{"formula": "α-cristobalite SiO2(101) with 4.9 NH2 per nm²", "case": "etch step (*O)SiF3 + HCl(g) → *OH + SiClF3(g) (HCl breaking the last Si-O back bond; once the site has reacted with 2 HF), 1.63 nm² cell", "xc": "HSE06-D3(BJ)//r2SCAN+rVV10 with a CCSD(T) cluster correction", "remark": "r2SCAN+rVV10 missed its lab check on barriers; a higher saddle may lie on the way; the surface is metastable, as it has a lower form", "transition-state energy relative to the separated reactants [eV]": 1.18, "E(TS) − E(adsorbed products) [eV]": 0.82}
{"formula": "a-In–Ga–Zn–O with cation ratio In:Ga:Zn = 1:4:1", "case": "O atom (neighbours Ga at 1.81 Å (which has 4 O), Zn at 1.94 Å (4 O), In at 2.01 Å (5 O)), quenched, defect-free, sample ID 3", "xc": "LAK ΔSCF on r2SCAN geometries", "remark": "not checked against measurements; a learned potential made the glass", "ΔBE(O 1s) relative to the O mean in the defect-free film [eV]": -0.50}
{"formula": "Ni_i in amorphous La2O3", "case": "charge state +2, averaged over cells", "xc": "r²SCAN", "remark": "a learned potential made the glass", "Ni Bader charge, initial configuration of migration [e]": 1.05, "total magnetisation at the starting point of the migration path [μB]": 1.3, "distance from Ni to its nearest atom at the start of migration [Å]": 1.89, "strain energy of the amorphous host at the initial state of the hop [eV]": 2.31}
{"formula": "monoclinic HfO2(001) after fluorination, with 7.6 F atoms/nm² in bridge sites", "case": "Mo atom (in F5Mo; bonded to 5 F, and to O of the surface) of reacted MoF6 (split into F5Mo (on Hf and O) and F (on Hf)), θ = 0.95 nm⁻²", "xc": "r2SCAN+rVV10", "remark": "one of several forms of this termination; the surface is metastable, as it has a lower form; other products may be lower", "length of the shortest molybdenum–fluorine bond [Å]": 1.80, "Mo-F bond length (max) [Å]": 1.98, "Mo(adsorbate)-O(surface) bond distance [Å]": 1.82, "height z (z = 0 at the top heavy atom of the adsorbate-free surface) [Å]": 1.7}